* an isolated pair of neutral O and Ca atoms, lowest electronic state found, relative to the separate atoms: scalar-relativistic CCSD(T) (remark: not checked against measurements) E_int at R = 0.1 Å 11716.6 eV, E_int at R = 0.125 Å 8219.8 eV, E_int at R = 0.15 Å 6054.1 eV, E_int at R = 0.2 Å 3555.2 eV, E_int at R = 0.25 Å 2229.3 eV, E_int at R = 0.3 Å 1478.1 eV
* vanadium–palladium neutral-atom pair in isolation, most stable electronic state found, E = 0 for the dissociated atoms: scalar-relativistic ωB97M-V (remark: not checked against measurements) E_int at R = 2 Å -1.049 eV